Simulation summary

We ran r²SCAN on Co1 Mn1 Pt1 Sn1 in F-43m, No. 216 and found that its density is 11.58 g cm⁻³, its decomposition energy ΔE<sub>d</sub> (compound minus competing phases) is 45 meV atom⁻¹, its cohesive energy E<sub>c</sub> is 4.59 eV atom⁻¹ and its total density of states (TDOS) at E<sub>F</sub> is 0.16 per eV per atom.
We ran HSE on As17 H9 S19 in P1, No. 1 and found that its calculated smallest direct gap is 2.76 eV.
We ran HSE on Ba1 Cu7 Hg1 In7 O16 in C2/m, No. 12 and found that its density is 6.57 g cm⁻³.
When Co1 O24 P6 Ti4 in R-3, No. 148 is calculated with r²SCAN+U, the incompressibility is 119 GPa.